r2SCAN+D4, from the Fermi surface run on CuHf [P4/nmm, tetragonal] finished: average plasma frequency = 4.84 eV
r²SCAN run on SrTa2O6 (strontium metatantalate) [P-31m, trigonal] (remark: without LO-TO splitting) finished: highest optical phonon frequency at Γ = 767 cm⁻¹
HSE06 run on Ga2PtO5 [C2/m, monoclinic], temperature: 300 finished: κL along c at 300 K (HSE06, phonon BTE) = 15.11 W/(m K)
r²SCAN run on Ga2Ca2NaN2F [I4/mmm, tetragonal], species: N2 finished: decomposition energy per N2 released = 2.38 eV per molecule, first-step weight loss due to N2 release = 7.3 %